CaTl₃ [Pm3̄m] by r2SCAN+SOC => DOS near EF (about ±0.2 eV) 0.472 states/eV per atom, mean carrier speed at the Fermi energy 8.222 10⁵ m/s
Ru₂CuAl [Pmm2] by GGA-PBE => DOS near EF (about ±0.2 eV) 0.979 states/eV per atom, mean carrier speed at the Fermi energy 2.760 10⁵ m/s
AuCu3-type YIn3 [Pm-3m], +1% biaxial strain in the (001) plane by r²SCAN => DOS near EF (about ±0.2 eV) 0.421 states/eV per atom, mean carrier speed at the Fermi energy 7.590 10⁵ m/s, intraband plasma frequency ωp (isotropic average) 6.432 eV, free-carrier plasma energy in the ab plane 6.289 eV, free-carrier plasma energy in the c direction 6.708 eV, mean ρ0 × λ over crystal directions 11.53 10⁻¹⁶ Ω m²
A15 Zr₃Au [Pm3̄n] by GGA-PBE => DOS near EF (about ±0.2 eV) 1.092 states/eV per atom
Sb2GaP2As [I-4m2], on the lattice of In2GaP2As by GGA-PBEsol => DOS near EF (about ±0.2 eV) 0.479 states/eV per atom
MoCu₂Al [F4̄3m], at the lattice parameters of NiCu₂Al by GGA-PBE => DOS near EF (about ±0.2 eV) 1.022 states/eV per atom, mean carrier speed at the Fermi energy 2.102 10⁵ m/s
NaIn [Fd3̄m], biaxial ε∥ = -1.2%, (001) plane by GGA-PBE => DOS near EF (about ±0.2 eV) 0.249 states/eV per atom, mean carrier speed at the Fermi energy 7.367 10⁵ m/s, energy difference ΔE with respect to the unstrained lattice 0.609 meV per atom, average in-plane normal stress (+ tensile, − compressive) -0.268 GPa
TiNiSb [F-43m] by GGA-PBEsol => DOS near EF (about ±0.2 eV) 1.187 states/eV per atom, mean carrier speed at the Fermi energy 2.377 10⁵ m/s, shear modulus (VRH average) 63.98 GPa, aggregate Young's modulus Y (VRH) 166.6 GPa, elastic tensor component C11 227.0 GPa, elastic tensor component C12 96.36 GPa